Co4W2SiGe3 (Amm2)
functional: LDA
remark: doubtful: the cell and its end members may not have kept one structure
ΔH_mix relative to Co₂WSi₂ (I4/mmm) and Co₂WGe₂ (I4/mmm): 0.461 meV per atom